{"compound": "trirutile CuO6Ta2", "method": "DFT (r2SCAN)", "total magnetic moment per atom [μB per atom]": 0.0}
{"compound": "La8PbBi5", "space_group": "I-4", "method": "r2SCAN+rVV10", "total magnetic moment per atom [μB per atom]": 0.3}
{"compound": "Al3FeTc2", "space_group": "Pmmm", "method": "revTPSS", "total magnetic moment per atom [μB per atom]": 0.0}
{"compound": "N4ScZr3", "space_group": "Pm-3m", "method": "DFT (r2SCAN)", "total magnetic moment per atom [μB per atom]": 0.0}
{"compound": "Cd2CuInS4", "space_group": "I-42m", "method": "DFT (r2SCAN)", "total magnetic moment per atom [μB per atom]": 0.0}
{"compound": "LiO6Si2V clinopyroxene", "space_group": "C2/c", "method": "r2SCAN+U+rVV10", "total magnetic moment per atom [μB per atom]": 0.0}
{"compound": "Sr7Zr(BO3)6", "space_group": "R-3", "method": "DFT (r2SCAN)", "total magnetic moment per atom [μB per atom]": 0.0}
{"compound": "As4HgMgSi2", "space_group": "I-4", "method": "r2SCAN+rVV10", "total magnetic moment per atom [μB per atom]": 0.0}
{"compound": "O2Sr", "space_group": "Immm", "method": "DFT (r2SCAN)", "total magnetic moment per atom [μB per atom]": 0.0}
{"compound": "ScNiH3", "space_group": "Cmcm", "method": "DFT (r2SCAN)", "remark": "the magnetic order is undecided", "total magnetic moment per atom [μB per atom]": 0.1}
{"compound": "B3GaO9Sr3", "space_group": "R-3", "method": "DFT (r2SCAN)", "total magnetic moment per atom [μB per atom]": 0.0}
{"compound": "GaNaO4Zr", "space_group": "Pmc21", "method": "DFT (r2SCAN)", "total magnetic moment per atom [μB per atom]": 0.0}
{"compound": "GeLa", "space_group": "Pnma", "method": "DFT (r2SCAN)", "remark": "the magnetic order is undecided", "total magnetic moment per atom [μB per atom]": 0.0}
{"compound": "BFe4Tm", "space_group": "P6/mmm", "method": "DFT (r2SCAN)", "remark": "4f moments left out", "total magnetic moment per atom [μB per atom]": 1.4, "experiment": "saturation moment per atom 0.193 μB (CeCo4B type, 4.2 K)"}
{"compound": "B6Co2Gd", "space_group": "Immm", "method": "DFT (r2SCAN)", "total magnetic moment per atom [μB per atom]": 0.0}
{"compound": "FeNdRu", "space_group": "Imma", "method": "DFT (r2SCAN)", "remark": "4f moments left out; the magnetic order is undecided", "total magnetic moment per atom [μB per atom]": 1.0}
{"compound": "Ga2SiSe", "space_group": "Pna21", "method": "r2SCAN+rVV10", "total magnetic moment per atom [μB per atom]": 0.0}
{"compound": "Zr5Ge4", "space_group": "Pnma", "method": "DFT (r2SCAN)", "total magnetic moment per atom [μB per atom]": 0.0}
{"compound": "GaNbZr", "space_group": "I4/mmm", "method": "DFT (r2SCAN)", "total magnetic moment per atom [μB per atom]": 0.0}
{"compound": "filled skutterudite Fe4LaP12", "method": "DFT (r2SCAN)", "total magnetic moment per atom [μB per atom]": 0.0}
{"compound": "Fe2Rh5Ge", "space_group": "Pbam", "method": "DFT (r2SCAN)", "total magnetic moment per atom [μB per atom]": 1.2}
{"compound": "GeInSe", "space_group": "R-3m", "method": "vdW-DF-cx", "total magnetic moment per atom [μB per atom]": 0.0}
{"compound": "Ag3Ga5Sr2", "space_group": "Ibam", "method": "DFT (r2SCAN)", "total magnetic moment per atom [μB per atom]": 0.0}
{"compound": "As2O16Rb4U3", "space_group": "P21/m", "method": "r2SCAN+rVV10", "total magnetic moment per atom [μB per atom]": 0.0}